At the PBEsol level, CaYPt4Ga2 (space group P-6m2) shows an electrical resistivity at 300 K of 22.5 uOhm cm.